Simulation summary

Q: What does RPBE ΔSCF on r2SCAN+rVV10 geometries give for a C atom (bonded to 2 H and 2 C; 1.7 Å above the adsorbate-free surface's top heavy atom) of intact adsorbed 3-hexyne on Mo(110) surface with a 1/2 ML (2×1) oxygen overlayer in threefold sites (surface coverage 0.89 nm⁻²) (remark: its lab check passed, but had no case like this; a bond of the surface opens)?
A: The BE(C 1s) relative to the Fermi edge with single-line experimental calibration is 284.54 eV.

Task: estimate the rev-vdW-DF2 result for the band of the skeletal bend at N bonded to two C and Ge (mixed with the Ge-N stretch of N bonded to two C and Ge; skeletal bend at Ge bonded to three Ge and N; one mode per cell) at the reacting site after the step Ge-H* + SiMe3(NMe2) → Ge-NMe2* + SiHMe3 on (2×1)-reconstructed Ge(100) surface with each dimer atom capped by a single H (simulation cell of 1.3 nm²) (remark: the product may have lower forms).
Answer: vibrational frequency in the harmonic approximation 337 1/cm

Task: estimate the PBEsol on HSE06 geometries result for interstitial H (charge -1; 9.1 Å into the Si from the interface; nearest its centre are H at 0.0 Å, Si at 1.7 Å and Si at 2.4 Å) in a stack of model 2 of the SiO<sub>2</sub>/Si(001) interface (remark: atoms' shifts narrowly missed their lab check; one small model of the interface).
Answer: defect-induced Si 2p BE shift in the initial-state approximation (one atom, 4.3 Å from the defect center) -0.28 eV and change in Si 2p binding energy on introducing the defect (initial-state model, 4-atom average at 4.4 Å from the defect centre) -0.26 eV

Task: estimate the r²SCAN result for the V<sub>N</sub>-V<sub>Ga</sub> associate in alpha-GaN (lowest-energy structure taken separately for each charge) (remark: not checked against measurements).
Answer: relaxation volume in charge state 0 7.5 Å^3, slope of the defect formation energy versus biaxial strain in the (001) plane (tensile positive) for charge state 0 -144 meV/%, strain sensitivity of the defect formation energy under [100] uniaxial tensile stress, signed minimum over orientations (q = 0) -68 meV/% and rate of change of the formation energy with uniaxial-stress tensile strain along [100], q = 0, highest value over orientations -39 meV/%

Task: estimate the r²SCAN result for As on Si's site next to a vacancy of Si in MnP-type NiSi (Pnma) (in the lowest form on its migration path) (remark: not checked against measurements).
Answer: algebraically smallest eigenvalue of P<sub>ij</sub>, the elastic dipole tensor (positive if the crystal expands) -4.8 eV, P<sub>2</sub>, elastic dipole tensor eigenvalue with P<sub>1</sub> ≤ P<sub>2</sub> ≤ P<sub>3</sub> (positive for expansion) -2.9 eV and largest principal value of the elastic dipole tensor (positive for lattice expansion) 2.2 eV

Task: estimate the r2SCAN ΔSCF on r2SCAN+rVV10 geometries result for a Si atom (in H6NSi2; bonded to 3 H and N; one of 2 alike) of reacted trisilylamine (split into H6NSi2 (on Si) and SiH3 (on O)) on amorphous SiO<sub>2</sub> after drying, with 1.4 free OH/nm² and exposed, strained Si centers (surface coverage 0.69 nm⁻²) (remark: not checked against measurements; one small patch, and a learned potential made the glass; the surface is metastable, as it has a lower form; other products may be lower).
Answer: Si 2p3/2 core-level shift (CLS) referenced to Si coordinated by 3 H and N in gas-phase SiH<sub>3</sub>(NSi<sub>2</sub>H<sub>6</sub>) -0.23 eV, initial-state part of the Si 2p3/2 shift (relative to Si bonded to 3 H and N in gaseous SiH3(NSi2H6)) 0.42 eV and final-state (screening) part of the Si 2p3/2 shift (relative to Si bonded to 3 H and N in gaseous SiH3(NSi2H6)) -0.65 eV

Q: What does LAK on r2SCAN geometries give for Si (Fd-3m) with Al on 0.463% of the Si sites (2.3×10²⁰ cm⁻³) (periodic array of neutral dopants, at the undoped r2SCAN lattice, no spin-orbit coupling) (remark: not checked against measurements)?
A: The root-mean-square matrix element for hole scattering by dopants, multiplied by the cell volume, at wavevector transfer 0.39 Å⁻¹ and 0.12 eV from the band edge is 120 eV Å³.

Q: What does HISS give for H<sub>i</sub> in cubic diamond (C) (net magnetization 1 μB (q = 0), 0 μB (q = -1)) (remark: this method missed its lab check)?
A: The ε(-/0) − E<sub>v</sub> is 4.45 eV and the E<sub>c</sub> − ε(-/0) is 1.57 eV.

Q: What does HSE give for the V<sub>O</sub>-V<sub>O</sub> associate in monoclinic O<sub>2</sub>Zr (charge -1, spin 1/2, on the O site with 4 Zr at a mean 2.21 Å and the O site with 4 Zr at a mean 2.21 Å, about Ci symmetry, nucleus: Zr with 6 O at 2.05 to 2.29 Å, 3.36 Å from the atom with the most spin, mean of 2 alike) (remark: not checked against measurements)?
A: The C<sub>Q</sub>(⁹¹Zr) is -31.8 MHz and the EFG asymmetry parameter η is 0.60.

Task: estimate the ωB97M-V//ωB97X-D3(BJ) result for the gas-phase dissociation As(SiH3)2⁺ (rearranged) → As(SiH3) + SiH3⁺ (remark: not checked against measurements).
Answer: dissociation energy at 0 K 2.77 eV

Q: What does HISS + transition-state theory with r2SCAN prefactors give for oxygen vacancy (V_O) in a-In<sub>2</sub>O<sub>3</sub> (180-atom cell, configuration 4) (remark: a learned potential made the glass; not checked against measurements; the highest saddle's energy is only estimated)?
A: The log10(D [cm²/s]) (q = +2, T = 100 °C) is -20.4, the log10(D [cm²/s]) (q = +2, T = 200 °C) is -16.4, the log10(D [cm²/s]) (q = +2, T = 300 °C) is -13.8 and the log10(D [cm²/s]) (q = +2, T = 400 °C) is -12.0.

Task: estimate the LAK on r2SCAN geometries result for GaAs:Mg (F-43m, N_Mg = 8.1×10²⁰ cm⁻³, 3.7% of Ga sites) (neutral dopants arranged periodically, fixed undoped r2SCAN cell, without spin-orbit interaction) (remark: not checked against measurements).
Answer: Fermi energy below the valence band edge for jellium doping of the pure host to the same hole density 0.246 eV

Q: What does GGA-PBEsol give for P substituting for Mo at the (211) twin boundary in C11b MoSi2 (one solute atom per 0.85 nm²) (remark: not checked against measurements)?
A: The Rice-Wang embrittlement energy per solute atom, signed negative for embrittlers and positive for cohesion enhancers, solute at its lowest-energy site on either fracture surface is -2.56 eV.

Q: What does ωB97M-V//ωB97X-D3(BJ) give for gaseous MoCl2(NCMe)2 (name: bis(acetonitrile)dichloromolybdenum) (remark: not checked against measurements; far from the other functionals; a ground state's spin is unsure; the ion is at best metastable)?
A: The adiabatic electron affinity (AEA) is 0.13 eV.

Task: estimate the HSE result for Ca-doped, O-deficient tetragonal HfO<sub>2</sub> (P42/nmc) with Ca on 3.12% of cation sites and compensating vacancies on 1.56% of O sites (fully relaxed Hf<sub>31</sub>CaO<sub>63</sub> supercell, one special quasi-random structure) (remark: not checked against measurements; the tetragonal cell is distorted, and is tetragonal only on average).
Answer: average ion-clamped dielectric constant ε<sub>∞</sub> 4.36

Q: What does B3LYP-D4/C-PCM give for the second intermediate in the aqueous oxidation of the Ga-Sb bond of GaCl2(H2O)-SbH2 (a cluster model of GaSb) by Br2 (3 further explicit waters, etchant at 1 mol/L, multistep oxidation; at this point: with the bond whole and no new group other than water on the metal after the oxidant has split)?
A: The Ga–Sb distance to the leaving group is 2.697 Å.